According to PET-OMat-S (machine-learned potential), WMoGe2Si2 (Cm) has a bulk modulus B of 180 GPa.
According to GFN1-xTB (tight binding), tetragonal Co2 Ni1 Ru1 Si8 (P4/mmm, no. 123) (remark: doubtful: it relaxed to a cell whose proportions differ from the given one's by over 8%) has a bulk modulus B of 131 GPa.
At the GGA-PBEsol level, triclinic Nb1 O8 Ta1 Y2 (P1, no. 1) shows a bulk modulus B of 157 GPa.
According to PBE+D3, trigonal Cd2 Hg1 Se1 Te2 (P3m1, no. 156) has a bulk modulus B of 42 GPa.
According to PET-OMat-S (machine-learned potential), orthorhombic Al5 As5 Ga1 P1 (Pmm2, no. 25) has a bulk modulus B of 68 GPa.
At the PET-MAD-S 1.6 (machine-learned potential) level, orthorhombic In1 N3 Sc1 Y1 (Amm2, no. 38) shows a bulk modulus B of 144 GPa.
According to MACE-MPA-0 (machine-learned potential), monoclinic Ni2 Rh3 (C2/m, no. 12) has a bulk modulus B of 238 GPa.
At the PET-OMat-S (machine-learned potential) level, monoclinic Li3 Pd1 Pt6 (Pm, no. 6) shows a bulk modulus B of 149 GPa.
According to PET-OMat-S (machine-learned potential), cubic Mn (Fm-3m, no. 225) has a bulk modulus B of 75 GPa. When Mn (α, I-43m) is measured, the bulk modulus is 120 GPa.
At the GGA-PBEsol level, cubic Ba3 Sr1 (Fm-3m, no. 225) shows a bulk modulus B of 10 GPa.
At the PET-OMat-S (machine-learned potential) level, Sn2Si3C2Ge3 (Cm) shows a bulk modulus B of 86 GPa.
According to GGA-PBE, HfTiNi2Sn2 (Pmn21) has a bulk modulus B of 125 GPa.
At the Stillinger-Weber (force field) level, monoclinic Cd4 S1 Se1 Te2 (Cm, no. 8) shows a bulk modulus B of 48 GPa.
At the SevenNet-0+D3(BJ) (machine-learned potential) level, In5AlSb6 (Cm) shows a bulk modulus B of 43 GPa.
According to GGA-PBEsol, monoclinic Al1 As1 Ga2 In1 P1 Sb2 (Cm, no. 8) has a bulk modulus B of 60 GPa.
At the SevenNet-0 (machine-learned potential) level, rhombohedral Ge2 Mg1 O6 Zn1 (R3, no. 146) shows a bulk modulus B of 164 GPa.
At the GGA-PBEsol level, orthorhombic B8 Hf1 Mo1 Zr2 (Pmmm, no. 47) shows a bulk modulus B of 270 GPa.
At the MEAM (force field) level, cubic Ti (Fm-3m, no. 225) shows a bulk modulus B of 109 GPa. Measurements on Ti (hexagonal, P63/mmc) find a bulk modulus of 105 GPa.
According to GGA-PBE, trigonal C1 N2 Nb1 Ti2 (P-3m1, no. 164) has a bulk modulus B of 279 GPa.
At the rigid-ion Morse (force field) level, rhombohedral Ca3 O4 Sr1 (R-3m, no. 166) shows a bulk modulus B of 107 GPa.
According to MACE-MPA-0 (machine-learned potential), orthorhombic K2 Pd3 Te4 (Fddd, no. 70) has a bulk modulus B of 19 GPa.
At the PET-OMat-S (machine-learned potential) level, trigonal Al1 Ga1 In1 N3 (P3m1, no. 156) shows a bulk modulus B of 152 GPa.
According to PET-MAD-S 1.6 (machine-learned potential), trigonal As1 I1 Zn2 (P3m1, no. 156) has a bulk modulus B of 30 GPa.
At the r2SCAN+D3(BJ) level, PtAu (P4/mmm) shows a bulk modulus B of 221 GPa.
According to EAM (force field), cubic Al3 Co4 Fe1 (Im-3m, no. 229) has a bulk modulus B of 158 GPa.
At the GGA-PBEsol level, orthorhombic Fe2 Pd1 Pt1 (Pmmm, no. 47) shows a bulk modulus B of 213 GPa.
At the EAM (force field) level, cubic Al2 Co1 Mo12 Pt1 (Fm-3, no. 202) shows a bulk modulus B of 216 GPa.
According to MACE-MPA-0+D3(BJ) (machine-learned potential), hexagonal Ag1 C1 Na1 O3 (P63/mmc, no. 194) has a bulk modulus B of 51 GPa.
At the LDA level, Mg8SiGe3 (Pm-3m) shows a bulk modulus B of 59 GPa.
At the EAM (force field) level, Fe2CoNi (Pmmm) shows a bulk modulus B of 140 GPa.
At the r²SCAN level, antifluorite K2Se shows a bulk modulus B of 18 GPa.
According to MACE-MPA-0 (machine-learned potential), monoclinic C5 Hf3 Ta5 (Cm, no. 8) has a bulk modulus B of 226 GPa.